{"formula": "hafnium diboride (HfB2)", "case": "(10-11)-oriented film, ca. 15 Å thick", "xc": "GGA-PBEsol", "lattice constant a [Å]": 3.127, "lattice constant b [Å]": 8.768, "mean distance to the nearest neighbour [Å]": 2.010, "height between the outermost atoms [Å]": 13.27}
{"formula": "RaThN2", "sg": "P6_3/mmc", "case": "neutral vacancy on the nitrogen sublattice, supercell of 32 atoms", "xc": "DD-RSH-CAM", "remark": "doubtful", "computed widest gap near the Fermi level [eV]": 0.249, "computed gap between filled and empty levels [eV]": 0.000, "net spin moment of the cell [μB]": 0.500, "largest spin moment on one atom [μB]": 0.032}
{"formula": "FePd2Ni5 (100) surface", "sg": "I4/mmm", "case": "thickness t = 9.1 Å", "xc": "MACE-MPA-0 (machine-learned potential)", "surface energy [J/m2]": 2.07}
{"formula": "Co3PtAl4", "sg": "R3", "xc": "GGA-PBEsol", "density of states within about 0.4 eV of the Fermi level [states/eV per atom]": 0.782, "spin polarisation near the Fermi level [%]": -8.81, "shear modulus (Hill average) [GPa]": 79.69, "Young's modulus (Hill average) [GPa]": 207.7, "highest zone-centre vibration of the computed cell [cm⁻¹]": 405.1, "largest spin moment on one atom [μB]": 0.256}
{"formula": "Nb6CoRh", "sg": "Pm-3", "xc": "MACE-MPA-0 (machine-learned potential)", "formation energy [eV/atom]": -0.17}
{"formula": "Hf2NbAg", "sg": "P4/mmm", "xc": "HSE", "remark": "doubtful: it includes the strain energy of another functional's geometry", "formation energy [eV/atom]": 0.04}
{"formula": "YRh2PdGa4 (11-20) surface", "sg": "R-3m", "case": "thickness t = 10.5 Å", "xc": "GGA-PBEsol", "work function [eV]": 4.44}
{"formula": "Pd4Se", "sg": "P-42_1c", "xc": "GGA-PBEsol", "density of states within about 0.4 eV of the Fermi level [states/eV per atom]": 0.536}